Calculated properties

YZrCu2Sn2 (P-6m2); DFT-r2SCAN; theoretical energy band gap 0.00 eV
CdZn2Se3 (Imm2); vdW-DF3-opt2; volume 24.7 Å³/atom
NaBaAgSnS4 (I-4); DD-PBE0+SOC; theoretical energy band gap 2.55 eV
Ba2SrSb2 (P-3m1); PET-OMat-S+D3(BJ) (machine-learned potential); bulk modulus 28 GPa
Ag2Au2SnPbO4 (C2), +1% biaxial strain in the (001) plane; DFT-r2SCAN; unit cell dimension a 8.473 Å; lattice constant b 9.194 Å; c 6.069 Å; density 9.456 g/cm^3; average nearest-neighbor distance ⟨dNN⟩ 2.097 Å; smallest first-neighbour distance of oxygen 2.042 Å
AlBAs2 (P-4m2), +0.8% uniaxial strain along [001]; DFT-HSE06; theoretical min. direct gap 1.478 eV
TaN (Pm-3m); AM05; theoretical energy band gap 0.00 eV; vs observed: TaN (ε, hexagonal B35): band gap 0 eV (a metal, no gap)
Ca2HgO3 (R-3m); DFT-PBEsol; reciprocal of the direction-averaged inverse hole effective mass 1.063 mₑ; GH 20.05 GPa; Young's modulus (Voigt–Reuss–Hill average) 56.00 GPa; C11 129.3 GPa; C12 50.58 GPa
AlAsSiSe (P3m1), -1% uniaxial strain along [11-20]; rVV10; volume 24.5 Å³/atom
ScCdPt4 (F-43m); DFT-HSE06; theoretical energy band gap 0.00 eV
TiN, +1.2% shear strain between [001] and [110]; DFT-r2SCAN; density of states N(E) averaged over approximately EF ± 0.2 eV 0.406 states/eV per atom; Fermi-surface average of vF 7.279 10⁵ m/s; Drude plasma energy ħω_p averaged over directions 7.851 eV; orientation-averaged ρλ product 6.012 10⁻¹⁶ Ω m²; E_strained − E_unstrained 0.793 meV per atom; shear stress 2.182 GPa; vs observed: unstrained TiN (Fm-3m): plasma energy 7 eV
Y2C electride (R-3m); MS0; density of states N(E) averaged over approximately EF ± 0.2 eV 0.692 states/eV per atom; Fermi-surface average of vF 1.992 10⁵ m/s
BaRh2Cu (R-3m); PET-OMAD-S (machine-learned potential); bulk modulus 73 GPa
WRuCoNi (Pmmm); DFT-PBEsol; density of states N(E) averaged over approximately EF ± 0.2 eV 0.676 states/eV per atom; Fermi-surface average of vF 2.880 10⁵ m/s; DOS spin polarization near EF -26.94 %; largest single-site spin moment (m_max) 0.560 Bohr magnetons
NbS (Cm); HSE12s; theoretical energy band gap 0.00 eV
Rb3AuSeS (R3c); DFT-PBEsol; lowest zone-centre optic mode frequency (negative when imaginary) 45.77 cm⁻¹; ⟨ε∞⟩ 3.670; static refractive index n(0) averaged over directions 1.916; birefringence (ne − no) 0.329